First-principles data

Calculations on a surface Mo atom (bonded to 10 Mo, and to Cl of the adsorbate; level with the adsorbate-free surface's top heavy atom; one of 3 alike) beside reacted SiH3Cl (split into SiH2 (on Mo), H (on Mo) and Cl (on Mo)) on Mo(110) (clean surface) (θ = 0.89 nm⁻²) with RPBE ΔSCF on r²SCAN+rVV10 geometries (remark: its lab check passed, but had no case like this; other products may be lower) yield a Mo 3d5/2 BE (vs. E_F, one-point calibration to experiment) of 227.71 eV and an E_B(Mo 3d5/2) − E_B(substrate Mo 3d5/2) of -0.18 eV.